Al$_{7}$Fe$_{5}$La [C2] by HSE06 -> density of states within about 0.4 eV of the Fermi level 0.283 states/eV per atom, spin polarisation near the Fermi level -22.04 %, largest spin moment on one atom 2.935 μB
AgInSeSO8 [Cm] by GAM -> mean electron mass 0.48 electron masses
Si$_{2}$CGe [Pmc2$_{1}$], neutral carbon vacancy (V$_{C}$) (site 2 of 2), simulation box of 32 atoms by r2SCAN+SOC -> density of states within about 0.4 eV of the Fermi level 0.149 states/eV per atom
ordered Mo$_{1.5}$W$_{0.5}$OsTe$_{4}$ [P1] by HSE06 -> density 8.681 g/cm³, mean distance to the nearest neighbour 2.664 Å, lattice constant a 7.073 Å, lattice constant b 7.093 Å, lattice constant c 7.196 Å, mean distance from Mo to its 9 nearest neighbours 2.731 Å